Simulation summary

| Crystal | Case | Functional | Remark | Ligand-uptake reaction energy [eV] |
|---|---|---|---|---|
| LaCl3(10-10) | reaction La* + N2H4(g) → La(N2H4)* at a top La atom (originally bonded to 8 Cl), 1.96 nm² cell | RPBE//r²SCAN+rVV10 | not checked against measurements | -0.64 |